Simulation summary

| Compound | Symmetry | Case | Theory | Remark | Result |
|---|---|---|---|---|---|
| SnSi4Ge5 | R3m | neutral lithium at an interstitial site, 30-atom cell, from the pure elements | DFT-HSE06 | doubtful: it includes the strain energy of another functional's geometry | defect formation enthalpy ΔHf 0.40 eV |
| cubic Laves phase TiCo2 | - | substitutional silver on the cobalt site, 1 in 16 | DFT-PBEsol | - | DOS near EF (about ±0.4 eV) 1.406 states/eV per atom |
| In5GaP4As2 | P3m1 | neutral native arsenic interstitial, 36-atom cell | r2SCAN0 | - | calculated largest Eg near the Fermi energy 0.208 eV; calculated ε(lowest unoccupied) − ε(highest occupied) 0.000 eV |
| (100) LaAu2GaSn surface | P4/nmm | 9.1 Å film | DFT-PBEsol | - | DOS near EF (about ±0.2 eV) 0.622 states/eV per atom |
| (110) YbHg surface | Pm-3m | 15.6 Å film | DFT-HSE06 | doubtful | DOS near EF (about ±0.2 eV) 0.557 states/eV per atom |
| Ni2Zr3Ge4 | C2/m | neutral Zr vacancy (8-fold site), 27-atom cell, from the pure elements | DFT-HSE06 | doubtful: it includes the strain energy of another functional's geometry | defect formation enthalpy ΔHf 2.79 eV |
| FrSrF3 | Pm-3m | neutral francium vacancy defect, 35-atom cell | DFT-r2SCAN | - | M_tot per cell 1 Bohr magnetons; largest local spin magnetic moment μ_spin 0.056 Bohr magnetons |
| Sr8Mg | I4/mmm | - | DFT-r2SCAN | - | calculated density 2.607 g/cm3; ⟨dNN⟩ 3.940 Å; a 13.88 Å; c-axis length 4.796 Å; mean nearest-neighbour (NN) distance of strontium for a coordination number of 14 4.343 Å |
| Ga3Al2N3As2 | R3m | Sn substituting for As (next to 4 Ga), 25% Sn | v2-sregTM | - | DOS near EF (about ±0.4 eV) 0.174 states/eV per atom |
| (110) Rb2TcBr2I4 surface | C2/m | 12.3 Å film | rVV10 | - | DOS near EF (about ±0.2 eV) 1.406 states/eV per atom |
| In3AlN3As | P3m1 | neutral nitrogen vacancy defect (site 3 of 3), 32-atom cell | DFT-HSE06 | - | DOS near EF (about ±0.4 eV) 0.109 states/eV per atom |
| (110) CsKPdH2 surface | I4mm | 6.0 Å film | HSEsol | - | calculated smallest direct gap 2.104 eV |
| Cs2GeClBr5 | I4mm | - | RS-DDH | doubtful | calculated largest Eg near the Fermi energy 3.006 eV |
| CoNi | Pnma | (001) surface, 9.9 Å film | DFT-r2SCAN | - | WF 4.47 eV |
| Hf2MnCo3 | R-3m | substitutional ruthenium on the cobalt site, 1 in 12 | DFT-PBEsol | - | DOS near EF (about ±0.4 eV) 1.116 states/eV per atom; spin polarisation near the Fermi level 1.93 %; largest local spin magnetic moment μ_spin 1.855 Bohr magnetons |
| YPtZnAl2 | I4mm | neutral H interstitial, 25-atom cell, from the pure elements | TM | doubtful: it includes the strain energy of another functional's geometry | defect formation enthalpy ΔHf 0.17 eV |
| (11-20) BaSrPBr surface | R3m | 6.8 Å film | DFT-PBEsol | - | EA 2.39 eV |
| Zr3Zn3N | Fd-3m | substitutional aluminum on the zinc site (12-fold site), 1 in 12 | vdW-DF-cx | - | DOS near EF (about ±0.4 eV) 0.647 states/eV per atom |
| MgZn3S4 | I-42m | substitutional antimony on the sulfur site, 1 in 16 | DFT-r2SCAN | doubtful | M_tot per cell 0.332 Bohr magnetons; largest local spin magnetic moment μ_spin 0.091 Bohr magnetons |
| AgCuZnGeTe4 | I-4 | substitutional gold on the silver site, 1 in 4 | DFT-r2SCAN | - | ΔE_sub 0.19 eV |
| (110) BaCa3Ge2 surface | Pmc21 | 13.0 Å film | HSE12+SOC | - | EA 1.86 eV |
| (11-20) RaRhF6 surface | R-3m | 3.8 Å film | DFT-PBEsol | - | EA 6.48 eV |
| (110) Heusler Co2MnGa surface | Fm-3m | 4.0 Å film | DFT-PBEsol | - | WF 4.67 eV |
| InGaAl4Sb6 | Pm | neutral antisite aluminum on the indium sublattice, 48-atom cell, from the pure elements | vdW-DF3-opt1 | doubtful: it includes the strain energy of another functional's geometry | defect formation enthalpy ΔHf -0.27 eV |